Computed values

According to DFT-r2SCAN, V$_{3}$Pd$_{2}$Pt [P4/mmm] (uniaxial ε_[110] = +2.4%, ε$_{⊥}$ = 0) has an average distance from each atom to its closest neighbor of 2.705 Å, a shortest center-to-vertex distance in the V coordination polyhedron of 2.705 Å and a largest V–ligand distance in the first coordination shell of 2.751 Å. According to DFT-r2SCAN, PtRu$_{5}$Al$_{6}$ [Cmmm] (using the PtNi$_{5}$Al$_{6}$ cell parameters) has an average distance from each atom to its closest neighbor of 2.491 Å and a mean bond length between the Ru site and its 8 nearest neighbours of 2.507 Å. At the DFT-r2SCAN level, ZrAgSn [P$\bar{6}$2m] (using the ZrAgAl cell parameters) shows an average distance from each atom to its closest neighbor of 2.650 Å and a mean bond length between the Sn site and its 12 nearest neighbours of 2.982 Å. According to DFT-r2SCAN, TiMoNiRu$_{5}$ [Pmm2] (using the TiMoNiAl$_{5}$ cell parameters) has an average distance from each atom to its closest neighbor of 2.623 Å and a mean bond length between the Ru site and its 12 nearest neighbours of 2.755 Å. At the DFT-r2SCAN level, IrCo2Pt2 [P4/n] (on the lattice of IrCo2Ni2) shows an average distance from each atom to its closest neighbor of 2.440 Å and a mean bond length between the Pt site and its 12 nearest neighbours of 2.594 Å. At the DFT-HSE06 level, AgPbSeF [P4/nmm] (+2% (001) biaxial strain, out-of-plane dimension fixed) shows an average distance from each atom to its closest neighbor of 2.690 Å, a shortest center-to-vertex distance in the F coordination polyhedron of 2.582 Å and a largest F–ligand distance in the first coordination shell of 2.582 Å. At the DFT-r2SCAN level, Co$_{2}$CuPtTi$_{2}$Si$_{6}$ [Pm] (using the Co$_{2}$CuPtNi$_{2}$Si$_{6}$ cell parameters) shows an average distance from each atom to its closest neighbor of 2.287 Å and a mean bond length between the Ti site and its 8 nearest neighbours of 2.624 Å. According to DFT-r2SCAN, CrWPt$_{6}$ [P$\bar{6}$m2] (remark: doubtful: two programs disagree under PBEsol) has an average distance from each atom to its closest neighbor of 2.742 Å. At the DFT-PBEsol level, KNaThCl$_{6}$ [Cm] (using the KNaPuCl$_{6}$ cell parameters) shows an average distance from each atom to its closest neighbor of 2.707 Å and a mean bond length between the Th site and its 6 nearest neighbours of 2.661 Å. According to DFT-r2SCAN, SnSi$_{4}$CGe$_{4}$ [I$\bar{4}$m2] (shear strain of +6.75% between the [110] and [001] directions) has an average distance from each atom to its closest neighbor of 2.278 Å, a shortest center-to-vertex distance in the Sn coordination polyhedron of 2.542 Å and a largest Sn–ligand distance in the first coordination shell of 2.588 Å. According to DFT-r2SCAN, CuAg [Pmma] (using the AgAu cell parameters) has an average distance from each atom to its closest neighbor of 2.805 Å and a mean bond length between the Cu site and its 12 nearest neighbours of 2.901 Å. According to DFT-HSE06, Sr2LaTaO6 [C2/m] (-3% biaxial strain in the (001) plane, other dimensions held) has an average distance from each atom to its closest neighbor of 2.108 Å, a shortest center-to-vertex distance in the La coordination polyhedron of 2.324 Å and a largest La–ligand distance in the first coordination shell of 2.358 Å.